Within PBE0-D3(BJ)//ωB97X-D3(BJ), the gas-phase ion-pair formation e⁻ + GeH2(thf) → GeH2⁻ + THF⁺ + e⁻ (thf: tetrahydrofuran) (remark: not checked against measurements) is found to have a reaction threshold energy from thermochemistry at 0 K of 8.67 eV.
Within r2SCAN-D4//ωB97X-D3(BJ), the gas-phase dissociative ionization e⁻ + Ir(acac)(cod) → Ir(cod)⁺ + acac + 2 e⁻ (acac: acetylacetonato, cod: 1,5-cyclooctadiene) (remark: not checked against measurements) is found to have a reaction threshold energy from thermochemistry at 0 K of 10.96 eV.
the electron-induced dipolar dissociation of gaseous InH(NH<sub>2</sub>) into H⁻ and In(NH<sub>2</sub>)⁺ was studied in PBE0-D3(BJ)//ωB97X-D3(BJ) (remark: not checked against measurements), where its reaction threshold energy from thermochemistry at 0 K equals 8.29 eV.
dissociative ionization of gaseous AsHBr₂ into AsBr₂ + H⁺ + 2 e⁻ by electron impact was studied in PBE0-D3(BJ)//ωB97X-D3(BJ) (remark: not checked against measurements), where its reaction threshold energy from thermochemistry at 0 K equals 16.27 eV.
Within PBE0-D3(BJ)//ωB97X-D3(BJ), the gas-phase dissociative electron attachment e⁻ + P(NCO)3 → P(NCO)2⁻ + NCO (remark: not checked against measurements) is found to have a reaction threshold energy from thermochemistry at 0 K of 1.95 eV.
the gas-phase dissociative electron attachment e⁻ + V(NH2) → V⁻ + NH2 was studied in CCSD(T)//ωB97X-D3(BJ) (remark: not checked against measurements), where its reaction threshold energy from thermochemistry at 0 K equals 2.99 eV.
Within CCSD(T)//ωB97X-D3(BJ), the gas-phase ion-pair formation e⁻ + CH2FCH2 → C2H4⁺ + F⁻ + e⁻ (parent molecule: 2-fluoroethyl radical) (remark: not checked against measurements) is found to have a reaction threshold energy from thermochemistry at 0 K of 9.05 eV.
Within ωB97M-V//ωB97X-D3(BJ), neutral loss of AsH<sub>3</sub> on electron ionization of gaseous HfF<sub>4</sub>(AsH<sub>3</sub>) (products: HfF<sub>4</sub>⁺ + AsH<sub>3</sub> + 2 e⁻) (remark: not checked against measurements) is found to have a reaction threshold energy from thermochemistry at 0 K of 14.35 eV.
the gas-phase electron-impact dissociative ionization HfCl<sub>3</sub>(NiPr<sub>2</sub>) + e⁻ → HfCl<sub>2</sub>(NiPr<sub>2</sub>)⁺ (rearranged) + Cl + 2e⁻ was studied in r2SCAN-D4//ωB97X-D3(BJ) (remark: not checked against measurements), where its reaction threshold energy from thermochemistry at 0 K equals 11.48 eV.
the gas-phase dissociative electron attachment e⁻ + MoO2Cl(NEtMe) → MoOCl(NEtMe) + O⁻ was studied in B2GP-PLYP-D3(BJ)//ωB97X-D3(BJ) (remark: not checked against measurements; a ground state's spin is unsure), where its reaction threshold energy from thermochemistry at 0 K equals 5.50 eV.
Within r2SCAN-D4//ωB97X-D3(BJ), the electron-induced dipolar dissociation of gaseous CH<sub>2</sub>FCH<sub>2</sub> into H⁻ and C<sub>2</sub>H<sub>3</sub>F⁺ (parent molecule: 2-fluoroethyl radical) (remark: not checked against measurements) is found to have a reaction threshold energy from thermochemistry at 0 K of 10.86 eV.
the gas-phase dissociative electron attachment e⁻ + InF3(py) → InF2(py) + F⁻ (py: pyridine) was studied in ωB97M-V//ωB97X-D3(BJ) (remark: not checked against measurements), where its reaction threshold energy from thermochemistry at 0 K equals 1.49 eV.